When H interstitial near the m-HfO<sub>2</sub>(001)/a-SiO<sub>2</sub> interface (depth of 0.2 Å in amorphous SiO<sub>2</sub> from interface 2, 1 O neighbor(s) in charge state +2, 1 Hf and 1 Si neighbor(s) in charge state -1) is calculated with HSE06 (remark: one site in one model; this method missed its lab check), the E<sub>t</sub> − E<sub>V</sub> (+1/-1, m-HfO<sub>2</sub>) is 4.19 eV, the (+1/-1) defect level below E<sub>C</sub> of monoclinic HfO<sub>2</sub> is 1.49 eV, the +1/-1 trap level above the valence band edge of amorphous SiO<sub>2</sub> is 4.80 eV and the energy from the +1/-1 transition level up to the amorphous SiO<sub>2</sub> CBM is 2.67 eV.